Calculations on methanethiol adsorbed on amorphous SiO2 with 4.1 OH per nm² (1.45 nm² cell) with r2SCAN+rVV10 (remark: not checked against measurements; one patch of a glass that a learned potential made; the slab has a lower form) yield a molecular ΔE_ads (negative for binding) of -0.67 eV.
With HSE06, we obtain for LaZn4 (Cmcm) (r2SCAN structure, axes c < a < b) a specific Sharvin conductance, (111) plane of 0.450 ×10¹⁵ S/m².
Calculations on polar orthorhombic (Pca21) ZrO2 with Y on 6.25% of the cation sites, compensating vacancies on 1.56% of the O sites and uncompensated vacancies on 3.12% of the O sites (stress-free, one quasi-random Zr30Y2O61 cell, single domain, axis 1 the long one and 3 along the polarization as counted from fluorite) with r²SCAN (remark: not checked against measurements) yield a piezoelectric coefficient e33 of -1.50 C m⁻², a piezoelectric coefficient e31 of -1.22 C m⁻², a piezoelectric coefficient e32 of -1.52 C m⁻², a piezoelectric coefficient e15 of -0.16 C m⁻² and a piezoelectric coefficient e24 of 0.72 C m⁻².
Calculations on a Ga atom (bonded to 4 O; 3.24 Å from the defect) at an O vacancy holding one H (charge +1; as H on metal; the missing O was bonded to 1 In and 2 Ga; nearest metals Ga at 1.8 Å, Ga at 2.2 Å, In at 2.3 Å, In at 3.2 Å and Ga at 3.2 Å) in amorphous oxide of In and Ga in the atomic ratio 3:1 with r²SCAN (remark: not checked against measurements; a learned potential made the glass; without the cell's charged background, about 0.2 eV higher per unit of positive charge; with the core hole its sign may differ) yield a Ga 1s XPS binding energy shift (initial-state approximation) referenced to the mean of all Ga sites in the defect-free film of -0.18 eV and a Ga 1s binding energy shift in the initial-state approximation, relative to the same atom without the defect of 0.03 eV.